* D022-TiGa3(1 0 0) surface, film 5.6 angstroms in thickness: LDA work function 4.5 eV
* SiO2 in Pna21, neutral Cu interstitial, 24-atom cell: HSEsol calculated gap between filled and empty levels 0.881 eV, net spin moment of the cell 1 μB, largest spin moment on one atom 0.195 μB
* monoclinic ordered Cs0.25K0.75Cl in C2/m, Rb-for-Cs substitution (Rb_Cs), 1/4 substitution: HSE06@PBE calculated widest gap near the Fermi level 6.229 eV, calculated gap between filled and empty levels 6.229 eV
* WGeSi, (100) film, about 8 Å thick: PBE density of states within about 0.2 eV of the Fermi level 0.546 states/eV per atom
* orthorhombic TiGeO4 in Cmmm, N-for-O substitution (N_O) (next to 2 Ge and 1 Ti), x_N = 12.5%: r2SCAN net spin moment of the cell 1 μB
* monoclinic WMo5(1 0 0) surface in C2/m, film 11.5 angstroms in thickness: r2SCAN work function 4.0 eV
* ferroelectric LiNbO3 in R3c, (11-20) surface, 10.3 Å film: PBE (remark: doubtful: it includes the strain energy of another functional's geometry) surface energy 0.9 J/m2
* monoclinic HfTaNb4N6 in Pm, P-for-N substitution (P_N) (next to 1 Hf, 3 Nb and 2 Ta), 1/12 substitution: r2SCAN density of states within about 0.4 eV of the Fermi level 0.289 states/eV per atom
* orthorhombic ordered PbS0.75Se0.25 in Pmmm, I-for-Se substitution (I_Se), 1/4 substitution: AM05 (remark: doubtful: it includes the strain energy of another functional's geometry) substitution energy 0.9 eV
* orthorhombic KRbNiO2 in Cmcm: r2SCAN (remark: doubtful) mean electron effective mass 7.61 m_e
* rhombohedral SnZnSe2 in R3m: LDA lowest optical phonon at the zone centre (negative if imaginary) 37.69 cm⁻¹
* hexagonal MoN in P6_3/mmc, neutral N vacancy (V_N), supercell of 32 atoms: PBE+rVV10L density of states within about 0.4 eV of the Fermi level 0.409 states/eV per atom